- SrPbGe (space group Pnma): DFT-PBEsol formation energy from the elements -0.40 eV per atom
- monoclinic F₆Na₃Sc, (001) slab, 4.1 Å slab: DFT-HSE06 computed electronic band gap 7.67 eV